Computed values

compound  case  method  remark  minimum Ti–Si bond length [Å]  distance from Ti to its farthest bonded Si neighbor [Å]  distance from surface Ti to the bonded O atom of the adsorbate [Å]  distance from surface Ti to the bonded C atom of the adsorbate [Å]
bare C54-TiSi2(001)  surface Ti atom (bonded to 8 Si, and to O and C of the adsorbate; level with the adsorbate-free surface's top heavy atom) beside intact adsorbed Mo(CO)6, coverage 0.64 per nm²  r2SCAN+rVV10  the thin slab distorts; the surface is metastable, as it has a lower form; at best metastable, as a reacted form is lower  2.61  2.92  2.18  2.38